{"compound": "Rb2LiAlH6", "space_group": "P-3m1", "method": "r²SCAN", "average H2 desorption energy for complete release [eV per molecule]": 1.07, "relative mass loss Δm/m_0 on full H2 removal [%]": 2.87}